cobalt aluminum silicide Co8Al3Si5 (space group P1) by DFT (r2SCAN) -> mean Al–neighbor distance (13 nearest neighbors) 2.570 Å